Computed values

[transition-state theory on rev-vdW-DF2//r2SCAN+rVV10 (no better than guessing on published processes)] clean Cu(111) vs. amorphous SiO2 with 4.1 OH/nm², initial uptake of tetrakis(tert-butoxo)hafnium after the inhibitor (dimethylamino)trimethylsilane (100 Pa; a layer with a one-molecule gap in each cell wherever it stays), p_precursor = 10 Pa (remark: this method missed its lab check on sticking probabilities; first steps on ideal surfaces, not a film's selectivity; one patch of a glass that a learned potential made; the limits are for a further step that takes 1 s or no time; the slab has a lower form; this approach missed its lab check on selectivity; uptake on SiO2 may be too high): lower bound on the uptake rate on Cu(111) relative to that on SiO2 at 250 °C, as log10 = 2.5, upper bound on log10 of the uptake-rate ratio, Cu(111) to SiO2, at 250 °C = 5.4